DFT results

Compound, Symmetry, Case, Functional, Result
Ga₂Zr₃Hf₃O₂, Cm, -, r²SCAN, electronic density of states near the Fermi level (within about 0.4 eV) 0.496 states/eV per atom; mixing energy relative to Zr₃GaO and Hf₃GaO in the Cmcm structure 3.868 meV/atom
Pd₂Si (palladium silicide), P31m, -, MVS, electronic density of states near the Fermi level (within about 0.4 eV) 0.202 states/eV per atom
Ta3Ir4Al, P4/mmm, -, TM, electronic density of states near the Fermi level (within about 0.4 eV) 0.606 states/eV per atom
IrBa₂O₄, I4/mmm, "C(O) center (next to 1 Ir), 1 out of 20", PBEsol, electronic density of states near the Fermi level (within about 0.4 eV) 0.453 states/eV per atom